Computed values

| Crystal | Symmetry | Method | Result |
|---|---|---|---|
| La2NiBeI | P-6m2, no. 187 | r²SCAN+rVV10 | La 5d PDOS at EF (states/eV/La atom) 0.68; La 4f PDOS at EF (states/eV/La atom) 0.082; Ni 3d PDOS at EF (states/eV/Ni atom) 0.25; I 5p PDOS at EF (states/eV/I atom) 0.037 |
| CeRuH5 | Immm, no. 71 | r2SCAN | Ce 5d PDOS at EF (states/eV/Ce atom) 0.036; Ce 4f PDOS at EF (states/eV/Ce atom) 2.95; Ru 4d PDOS at EF (states/eV/Ru atom) 0.32; H 1s PDOS at EF (states/eV/H atom) 0.007 |
| LaSc4Ag5 | P4/mmm, no. 123 | r2SCAN | La 5d PDOS at EF (states/eV/La atom) 1.32; La 4f PDOS at EF (states/eV/La atom) 0.13; Sc 3d PDOS at EF (states/eV/Sc atom) 0.87; Ag 4d PDOS at EF (states/eV/Ag atom) 0.062 |
| HfMnPt2 | P4/mmm, no. 123 | r2SCAN | Hf 5d PDOS at EF (states/eV/Hf atom) 0.56; Mn 3d PDOS at EF (states/eV/Mn atom) 0.41; Pt 5d PDOS at EF (states/eV/Pt atom) 0.16 |
| VCrP2 | Pmc21, no. 26 | r2SCAN | V 3d PDOS at EF (states/eV/V atom) 0.14; Cr 3d PDOS at EF (states/eV/Cr atom) 0.059; P 3p PDOS at EF (states/eV/P atom) 0.030 |
| FeCoIr2 | I-4m2, no. 119 | r2SCAN | Fe 3d PDOS at EF (states/eV/Fe atom) 0.47; Co 3d PDOS at EF (states/eV/Co atom) 1.35; Ir 5d PDOS at EF (states/eV/Ir atom) 0.74 |
| WCr2Al | Fm-3m, no. 225 | r2SCAN | W 5d PDOS at EF (states/eV/W atom) 0.059; Cr 3d PDOS at EF (states/eV/Cr atom) 0.12; Al 3p PDOS at EF (states/eV/Al atom) 0.017 |
| SrPt6B4 | P-3m1, no. 164 | r2SCAN | Sr 4d PDOS at EF (states/eV/Sr atom) 0.053; Pt 5d PDOS at EF (states/eV/Pt atom) 0.25; B 2p PDOS at EF (states/eV/B atom) 0.25 |
| FeCu3 | P-6m2, no. 187 | r2SCAN | Fe 3d PDOS at EF (states/eV/Fe atom) 0.67; Cu 3d PDOS at EF (states/eV/Cu atom) 0.10 |
| SrAu4As2 | P42/mnm | r2SCAN | Sr 4d PDOS at EF (states/eV/Sr atom) 0.18; Au 5d PDOS at EF (states/eV/Au atom) 0.093; As 4s PDOS at EF (states/eV/As atom) 0.062; As 4p PDOS at EF (states/eV/As atom) 0.33 |
| HfZrFeCo | F-43m | r2SCAN | Hf 5d PDOS at EF (states/eV/Hf atom) 0.34; Zr 4d PDOS at EF (states/eV/Zr atom) 0.42; Fe 3d PDOS at EF (states/eV/Fe atom) 0.35; Co 3d PDOS at EF (states/eV/Co atom) 0.23 |
| Hf4VSn3 | I4/mcm | r2SCAN | Hf 5d PDOS at EF (states/eV/Hf atom) 0.67; V 3d PDOS at EF (states/eV/V atom) 0.90; Sn 5s PDOS at EF (states/eV/Sn atom) 0.009; Sn 5p PDOS at EF (states/eV/Sn atom) 0.099 |
| Ru2Rh5Pt5 | C2/m, no. 12 | r2SCAN | Ru 4d PDOS at EF (states/eV/Ru atom) 1.34; Rh 4d PDOS at EF (states/eV/Rh atom) 1.31; Pt 5d PDOS at EF (states/eV/Pt atom) 0.88 |
| Ca4NTe2 | I4/mmm | r²SCAN+rVV10 | Ca 3d PDOS at EF (states/eV/Ca atom) 0.63; N 2p PDOS at EF (states/eV/N atom) 0.059; Te 5s PDOS at EF (states/eV/Te atom) 0.009; Te 5p PDOS at EF (states/eV/Te atom) 0.037 |
| CaCu6Ga4 | P-6m2, no. 187 | r2SCAN | Ca 3d PDOS at EF (states/eV/Ca atom) 0.50; Cu 3d PDOS at EF (states/eV/Cu atom) 0.11; Ga 4s PDOS at EF (states/eV/Ga atom) 0.057; Ga 4p PDOS at EF (states/eV/Ga atom) 0.45 |
| V2CrFe | P4/mmm, no. 123 | r2SCAN | V 3d PDOS at EF (states/eV/V atom) 0.62; Cr 3d PDOS at EF (states/eV/Cr atom) 0.24; Fe 3d PDOS at EF (states/eV/Fe atom) 0.38 |
| PrCdGa | P-62m, no. 189 | r2SCAN | Pr 5d PDOS at EF (states/eV/Pr atom) 0.25; Cd 4d PDOS at EF (states/eV/Cd atom) 0.003; Ga 4s PDOS at EF (states/eV/Ga atom) 0.002; Ga 4p PDOS at EF (states/eV/Ga atom) 0.10 |
| MoSi2-type Ti2Zn | - | r2SCAN | Ti 3d PDOS at EF (states/eV/Ti atom) 1.05; Zn 3d PDOS at EF (states/eV/Zn atom) 0.019 |
| Cr3C2 | Pnma | r2SCAN | Cr 3d PDOS at EF (states/eV/Cr atom) 0.55; C 2p PDOS at EF (states/eV/C atom) 0.072 |
| La5RuIn2 | Pbam, no. 55 | r2SCAN | La 5d PDOS at EF (states/eV/La atom) 0.91; La 4f PDOS at EF (states/eV/La atom) 0.082; Ru 4d PDOS at EF (states/eV/Ru atom) 0.29; In 5s PDOS at EF (states/eV/In atom) 0.011; In 5p PDOS at EF (states/eV/In atom) 0.65 |
| CuZn2Ga8 | C2/m | r2SCAN | Cu 3d PDOS at EF (states/eV/Cu atom) 0.081; Zn 3d PDOS at EF (states/eV/Zn atom) 0.009; Ga 4s PDOS at EF (states/eV/Ga atom) 0.073; Ga 4p PDOS at EF (states/eV/Ga atom) 0.23 |
| Sr2Ag3In4Ge | P-4m2 | r2SCAN | Sr 4d PDOS at EF (states/eV/Sr atom) 0.44; Ag 4d PDOS at EF (states/eV/Ag atom) 0.057; In 5s PDOS at EF (states/eV/In atom) 0.055; In 5p PDOS at EF (states/eV/In atom) 0.49; Ge 4s PDOS at EF (states/eV/Ge atom) 0.078; Ge 4p PDOS at EF (states/eV/Ge atom) 0.30 |
| Y5Ir2 | C2/c, no. 15 | r2SCAN | Y 4d PDOS at EF (states/eV/Y atom) 0.99; Ir 5d PDOS at EF (states/eV/Ir atom) 0.19 |
| LaMnSb3 | Pbcm, no. 57 | r²SCAN+rVV10 | La 5d PDOS at EF (states/eV/La atom) 0.24; La 4f PDOS at EF (states/eV/La atom) 0.080; Mn 3d PDOS at EF (states/eV/Mn atom) 0.31; Sb 5s PDOS at EF (states/eV/Sb atom) 0.031; Sb 5p PDOS at EF (states/eV/Sb atom) 0.28 |
| LaBiS | P4/nmm, no. 129 | r²SCAN+rVV10 | La 5d PDOS at EF (states/eV/La atom) 0.11; La 4f PDOS at EF (states/eV/La atom) 0.017; Bi 6s PDOS at EF (states/eV/Bi atom) 0.024; Bi 6p PDOS at EF (states/eV/Bi atom) 0.16; S 3p PDOS at EF (states/eV/S atom) 0.007 |
| Mg14CrAl | P-6m2, no. 187 | r2SCAN | Cr 3d PDOS at EF (states/eV/Cr atom) 0.42; Al 3p PDOS at EF (states/eV/Al atom) 0.45 |
| CaLa2Au3 | P4/mmm | r2SCAN | Ca 3d PDOS at EF (states/eV/Ca atom) 0.37; La 5d PDOS at EF (states/eV/La atom) 0.97; La 4f PDOS at EF (states/eV/La atom) 0.13; Au 5d PDOS at EF (states/eV/Au atom) 0.093 |
| Na2PaPuSe4 | P2/m, no. 10 | r²SCAN+rVV10 | Pa 6d PDOS at EF (states/eV/Pa atom) 0.36; Pa 5f PDOS at EF (states/eV/Pa atom) 1.18; Pu 6d PDOS at EF (states/eV/Pu atom) 0.18; Pu 5f PDOS at EF (states/eV/Pu atom) 1.30; Se 4p PDOS at EF (states/eV/Se atom) 0.036 |
| PtAuIn | Pmc21 | r2SCAN | Pt 5d PDOS at EF (states/eV/Pt atom) 0.26; Au 5d PDOS at EF (states/eV/Au atom) 0.083; In 5s PDOS at EF (states/eV/In atom) 0.070; In 5p PDOS at EF (states/eV/In atom) 0.35 |
| MgNiAl3 | P21/m, no. 11 | r2SCAN | Ni 3d PDOS at EF (states/eV/Ni atom) 0.29; Al 3p PDOS at EF (states/eV/Al atom) 0.30 |
| TiMnSi | Pnma, no. 62 | r2SCAN | Ti 3d PDOS at EF (states/eV/Ti atom) 0.31; Mn 3d PDOS at EF (states/eV/Mn atom) 0.22; Si 3p PDOS at EF (states/eV/Si atom) 0.048 |
| Sc3AuC | P-6 | r2SCAN | Sc 3d PDOS at EF (states/eV/Sc atom) 1.12; Au 5d PDOS at EF (states/eV/Au atom) 0.069; C 2p PDOS at EF (states/eV/C atom) 0.14 |